DFT results

At the rev-vdW-DF2 level, *SiF₂I₂ → *SiFI₂ + *F on the Si/Ti-terminated Ti₅Si₃(0001) facet (remark: the program warned about an electronic state; the barrier may be too low, as DFT didn't follow the whole path; it probably has a faster way to split) shows a length of the breaking Si-F bond in the transition state of 2.38 Å, an abs(ν_imag) at the TS, rigid slab of 70 cm-1, a q_Bader(ads) at the TS of -1.26 e and a ZPE correction to E_a,fwd of -0.01 eV.